DFT results

DFT (r2SCAN) run on CuNi₂Fe [No. 123] finished: calculated Eg = 0.00 eV
r2SCANh run on AlSc₅YN₇ [No. 160], -3% uniaxial strain along [1-100], other dimensions held finished: calculated Eg = 0.91 eV